Calculated properties

We ran rev-vdW-DF2//r²SCAN+rVV10 on the reaction MoCl5 → MoCl4* + Cl* at a full inhibitor layer of butanal (bound by butanal → C4H7O* + ½ H2; 3.8 per nm²) on bare Ru(0001) (1.57 nm² cell) (remark: not checked against measurements; a higher saddle may lie on the way; from a constrained structure, not a true saddle; the inhibitors move aside, over an unknown barrier; the top may be a constrained point on the way into the layer) and found that its transition-state energy (relative to the separated reactants) is -1.00 eV and its shift of the transition-state energy by the inhibitor (inhibited less uninhibited surface, each at its best site) is 4.08 eV. When the reaction RuO4 → RuO4* (in which the surface's Si-N bond parts) at a full inhibitor layer of butylamine (bound by BuNH2 → C4H11N*; 1.7 per nm²) on amorphous Si3N4 with 4.3 NH2 and 4.3 NH per nm² (1.16 nm² cell) is calculated with HSE06-D3(BJ)//r²SCAN+rVV10 (remark: not checked against measurements; from a constrained structure, not a true saddle; its edge-sharing tetrahedra may be unusually reactive; one patch of a glass that a learned potential made; the slab has a lower form), the transition-state energy (relative to the separated reactants) is 2.56 eV and the shift of the transition-state energy by the inhibitor (inhibited less uninhibited surface, each at its best site) is 2.00 eV. When the reaction [C2H3O2]* + Mo(C6H6)2 → [C2H3O2]Mo(C6H6)* + C6H6 at a full inhibitor layer of acetic acid (bound by AcOH + OH* → C2H3O2* + H2O; 3.4 per nm²), less one molecule per cell, on amorphous SiO$_{2}$ surface with an OH density of 4.1 nm⁻² (1.45 nm² supercell) is calculated with rev-vdW-DF2//r²SCAN+rVV10 (remark: not checked against measurements; a structure isn't fully relaxed; from a constrained structure, not a true saddle; one patch of a glass that a learned potential made; the slab has a lower form), the transition-state energy (relative to the separated reactants) is 1.21 eV. When the reaction [C5H7O2]* + Hf(NMe2)4 → NMe2* + [C5H7O2]Hf(NMe2)3* (Hf(NMe2)4 = tetrakis(dimethylamido)hafnium) at a full inhibitor layer of acetylacetone (enol) (bound by Hacac + OH* → C5H7O2* + H2O; 3.3 per nm²) on amorphous HfO$_{2}$ surface with an OH density of 6.7 nm⁻² (1.19 nm² supercell) is calculated with r²SCAN+rVV10 (remark: not checked against measurements; from a constrained structure, not a true saddle; one patch of a glass that a learned potential made), the transition-state energy (relative to the separated reactants) is 1.23 eV and the activation barrier (from the adsorbed state) is 1.97 eV.